Calculated properties

Compound & System & Theory & Remark & Result \\
\hline
the gas-phase dissociative ionization e⁻ + CrO2H(NMe2) → CrO2H⁺ (rearranged) + NMe2 + 2 e⁻ & - & CCSD(T)//ωB97X-D3(BJ) & not checked against measurements; some of this molecule's thresholds have a large triples correction; spin-contaminated & thermochemical threshold energy at 0 K 11.34 eV \\
bare Cu(111) slab & N atom (in CH3N; bonded to C, and to 3 Cu of the surface) of the adsorbed product of the step NMe2* → NMe* + CH3* (earlier: NMe2 is adsorbed alone), adsorption density 1.14 nm⁻² & RPBE ΔSCF on r²SCAN+rVV10 geometries & its lab check passed, but had no case like this; the product may have lower forms & core-level N 1s binding energy (from the Fermi level, calibrated to one measured line) 396.58 eV \\